First-principles data

| Formula | Symmetry | Theory | Calculated onset–gap separation (E_onset − E_gap) [eV] | Direct optical absorption onset E_onset at 10 μm⁻¹ [eV] | Linear absorption coefficient (direct transitions, 589 nm) [per μm] | Photovoltaic efficiency limit of a 0.5 μm film from direct optical transitions [%] |
|---|---|---|---|---|---|---|
| Ti3V2Sb(PO4)6 | R3 | r²SCAN+U shifted to the HSE06 gap | 0.02 | 1.73 | 3.9 | 21.0 |
| Y2BiNpO8 | Cmmm, no. 65 | r²SCAN shifted to the HSE06 gap | 0.05 | 1.32 | 0.00 | 21.4 |
| BiAsS3 | Pnma | r²SCAN+rVV10 shifted to the HSE06 gap | 0.50 | 2.18 | 6.7 | 20.0 |
| CeIrH4 | C2/c, no. 15 | r²SCAN shifted to the HSE06 gap | 0.18 | 3.89 | 0.00 | 13.9 |